Calculated properties

Calculations on tetragonal TaPd$_{6}$Sn [P4/mmm] with r2SCAN yield a states at Fermi level with spin-orbit coupling of 0.45 per eV per atom.

With r2SCAN with spin–orbit coupling, we obtain for triclinic C$_{8}$H$_{10}$N$_{4}$O$_{2}$ [P$\bar{1}$] a r2SCAN gap with the coupling of 1.86 eV.

Calculations on tetragonal Ni$_{4}$RhPt$_{4}$ [I4/mmm] with r2SCAN yield a reflectance (450 nm) of 66 %, a reflectance (550 nm) of 73 %, a reflectance (633 nm) of 71 % and a reflectance (650 nm) of 71 %.

With r2SCAN, we obtain for Mn2Pd4Pt3 [C2/m] a shear modulus of 65.2 GPa, a Young's modulus of 175 GPa, a Poisson ratio of 0.34, a density of 13.8 g/cm³, a hydrostatic bulk modulus of 188 GPa and a universal anisotropy index of 1.1.

Calculations on LiSmEu2O4 [Pnma] with r2SCAN yield a bulk modulus of 102 GPa.

Calculations on PtH14C10O4 [P-1] with r2SCAN+rVV10 yield a distance to the next valence band of 0.68 eV.

With r2SCAN, we obtain for HoHg [Pm-3m] a bulk modulus of 77 GPa.

With HSE06, we obtain for KPbPuCl6 [P42nm] a calculated least direct gap of 3.54 eV.

With r2SCAN+U+rVV10, we obtain for monoclinic VO$_{2}$Te [C2/m] an elastic constant (C46) of 0.5 GPa.

Calculations on Al10Fe2Ce [Cmcm] with r2SCAN yield a largest spin moment within a sphere of 1.23 μB and a best other order less best altermagnet of -6.5 meV per magnetic atom.

Calculations on BaNi2P2 [I4/mmm] with r2SCAN yield an interband ε2 (0.5 eV) of 38, an interband ε2 (0.75 eV) of 20, an interband ε2 (1 eV) of 10, an interband ε2 (1.25 eV) of 6.9, an interband ε2 (1.5 eV) of 7.8 and an interband ε2 (2 eV) of 5.1.

With r2SCAN, we obtain for tetragonal MgHf$_{2}$Pd$_{2}$ [P4/mbm] a formation energy of -0.56 eV per atom.